polar orthorhombic (Pca21) ZrO2 with Gd on 3.12% of the cation sites and Ta on 3.12% of the cation sites, stress-free, one quasi-random Zr30GdTaO64 cell, uniform polarization reversal with oxygen crossing the cation planes, through Pbcm by r2SCAN (remark: not checked against measurements) → switching barrier 141.6 meV per formula unit, energy of the reversed state relative to the start, with the dopants left in place 0.2 meV per formula unit, spontaneous polarization (half the charge switched along c) 68.1 μC/cm²
titanium trialuminide (Al3Ti) (I4/mmm), interstitial Ti (Ti_{i}), TiAl3 prototype, Pearson symbol tI8 by PBEsol + transition-state theory with r2SCAN vibrations (remark: the same calculation in r2SCAN missed its lab check on diffusion in compounds; its lowest form is Ti on Al's site plus Al interstitial) → log10 of the defect's own diffusion coefficient in cm²/s at 300 °C (in the basal plane) -17.0
polar orthorhombic ZrO2 (space group Pca2_1) with 6.25% of the cations replaced by Al and 6.25% by Ta, (001) growth plane, -2% biaxial strain, disorder represented by a single quasi-random Zr28Al2Ta2O64 supercell by r2SCAN+rVV10 → mean Born effective charge of Al 3.45 e, mean Born effective charge of Zr 5.36 e, mean Born effective charge of Ta 6.20 e, mean Born effective charge of O -2.65 e
clean (110) facet of W, 1-hexyne adsorbed, simulation cell cross-section 1.13 nm² by r2SCAN+rVV10 → shortest distance from the molecule's C to the surface's W 2.14 Å, elongation of the molecule's most stretched C-C bond on adsorption 19 %, net Bader charge of the adsorbed molecule -1.31 e
NbIrSi (Pnma), DFT-r2SCAN optimised structure, b_0 < a_0 < c_0 by PBEsol → mean Fermi velocity 3.12 ×10⁵ m/s
amorphous 3:2:1 indium-gallium-zinc oxide, Zn atom (bonded to 5 O; to 4 O without the defect; 4.00 Å from the defect) at an O vacancy holding one H (charge -1; as H on metal; the missing O was bonded to 2 In and 2 Ga; nearest metals In at 2.0 Å, In at 2.3 Å, Ga at 2.3 Å, Ga at 2.3 Å and In at 2.9 Å) by HSE06 on r2SCAN geometries (remark: such values missed their lab check; a learned potential made the glass; it may ionize in a larger cell; metals trap two of the electrons, and in HSE06 such forms are almost never as stable as charge +1) → quadrupole coupling C_Q of ⁶⁷Zn 21.5 MHz
otherwise adsorbate-free Si(111)-2×2 with adatoms, reaction CH3* + H* → CH4(g) (recombinative desorption) at an adatom and the nearest rest atom (Si-CH3 and Ge-H), periodic surface cell, 1.54 nm² by r2SCAN+rVV10 (remark: not checked against measurements) → reaction energy (to the separated products) 1.08 eV, reaction energy (to the adsorbed products, before desorption) 0.99 eV, desorption energy of the gaseous product 0.09 eV
amorphous SiO2 film surface with an areal OH density of 4.1/nm², MoOF4 adsorbed on a full inhibitor layer of bis(dimethylamino)dimethylsilane (bound by SiMe2(NMe2)2 + H* → SiC4H12N* + C2H7N; 2.1 per nm²), simulation cell cross-section 1.45 nm² by r2SCAN+rVV10 (remark: not checked against measurements; one patch of a glass that a learned potential made; the slab has a lower form) → molecular adsorption energy (negative if bound) -1.11 eV
N_O in amorphous In-Zn oxide (In:Zn = 5:1), Fermi level at the conduction-band minimum, relative to ½N2 and ½O2 by HSE06 (remark: a learned potential made the glass; not checked against measurements, and a related check on crystals missed) → standard deviation over sites of the formation energy (charge +1) 0.43 eV, standard deviation over sites of the formation energy (charge -1) 0.26 eV
hydroxylated monoclinic ZrO2(-111) (bridging OH density 4.5 nm⁻²), band of the bend of OH bonded to two Zr (the higher in wavenumber of 2 such; 4 modes per cell) at the reacting site before the step O-H* + MoO2Cl2 → O-MoO2Cl* + HCl, supercell cross-section 1.3 nm² by PBEsol (remark: such values missed their lab check in r2SCAN+rVV10) → harmonic wavenumber (intensity-weighted mean) 761 cm-1
α-alumina (R-3c), substitutional Se impurity at the O site (Se_{O}), total spin moment of 0 μB in the +2 charge state and 1 μB in the +1 charge state by r2SCAN (remark: one charge is never the lowest (negative U); a lower electronic state was found; such values missed their lab check) → relaxation energy (charge +2, from the geometry of charge +1) 1.71 eV, relaxation energy (charge +1, from the geometry of charge +2) 2.65 eV
SiFI3* -> SiFI2* + I* on RhSi(011) with the MnP structure, Si-terminated, in the b < a < c setting by optB88-vdW//rev-vdW-DF2 (remark: not checked against measurements) → reaction energy (each species adsorbed separately) -1.53 eV